{"formula": "encounter complex in the gas-phase protolytic reaction of Hf(OH)₂Cl₂ with H₂O yielding Hf(OH)₃Cl and HCl", "case": "singlet", "xc": "ωB97M-V//ωB97X-D3(BJ)", "remark": "not checked against measurements", "ΔH_298 with respect to the isolated reactants [kJ/mol]": -62.5}
{"formula": "the reactant complex of the gas-phase insertion ScCp2Cl + SiF2 → Sc(SiClF2)Cp2", "case": "singlet", "xc": "PBE0-D3(BJ)//ωB97X-D3(BJ)", "remark": "not checked against measurements", "ΔH_298 with respect to the isolated reactants [kJ/mol]": -102.0}
{"formula": "complex between the products Mo(CH₃O)₃F₃ and HF of the gas-phase Mo(CH₃O)₂F₄ + CH₃OH protolysis", "case": "singlet", "xc": "ωB97M-V//ωB97X-D3(BJ) (ωB97X-V for some structures)", "remark": "not checked against measurements", "ΔH_298 with respect to the isolated reactants [kJ/mol]": -38.1}
{"formula": "product complex of the gas-phase protolysis Sn(N(CH₃)₂)4 + HI → Sn(N(CH₃)₂)3I + HN(CH₃)₂", "case": "singlet", "xc": "r²SCAN-D4//ωB97X-D3(BJ)", "remark": "not checked against measurements", "ΔH_298 with respect to the isolated reactants [kJ/mol]": -149.5}